Computed values

Task: estimate the r²SCAN with half a core hole result for an O atom (of a hydroxyl; neighbours Ga at 1.91 Å (which has 4 O), Zn at 2.01 Å (4 O), In at 2.41 Å (6 O); H at 0.996 Å; 1.0 Å from the defect) at interstitial H (charge +1; as a hydroxyl; nearest metals Zn at 2.4 Å, Ga at 2.5 Å, Ga at 2.5 Å, In at 2.6 Å and In at 3.0 Å) in low-density amorphous structure of InGaZnO4 at 5.53 grams per cubic centimetre (smeared by 1 eV, energy axis anchored to the peak position measured for ZnO) (remark: not checked against measurements; a learned potential made the glass).
Answer: O K-edge XAS peak cross-section (1st of 3 peaks) 0.60 Mb, O K-edge XAS intensity at the top of peak 2 of 3 (as a cross section) 1.33 Mb and O K-edge absorption cross section at the 3rd of 3 peaks 1.33 Mb

Task: estimate the r²SCAN with a full core hole result for an O atom (neighbours Ga at 1.90 Å (which has 4 O), Ga at 2.04 Å (5 O), Zn at 2.05 Å (4 O); 2.38 Å from the defect) at an O vacancy (charge +2; the missing O was bonded to 2 In, 1 Ga and 1 Zn; nearest metals In at 2.1 Å, Ga at 2.2 Å, Zn at 2.5 Å, Zn at 3.6 Å and In at 3.6 Å) in amorphous In-Ga-Zn-O (In:Ga:Zn = 1:3:2) (smeared by 1 eV, energy axis anchored to the peak position measured for ZnO) (remark: not checked against measurements; a learned potential made the glass).
Answer: O K-edge XAS peak cross-section (1st of 2 peaks) 1.00 Mb and O K-edge XAS intensity at the top of peak 2 of 2 (as a cross section) 0.97 Mb